First-principles data

We ran PET-OMat-S (machine-learned potential) on Sn2Ge7Si3 (space group P3m1, No. 156) and found that its Voigt–Reuss–Hill shear modulus is 36.73 GPa, its polycrystalline Young's modulus (Hill) is 90.28 GPa, its elastic stiffness constant C11 is 105.3 GPa, its elastic stiffness constant C12 is 33.92 GPa, its elastic stiffness constant C13 is 23.69 GPa and its elastic stiffness constant C33 is 126.7 GPa.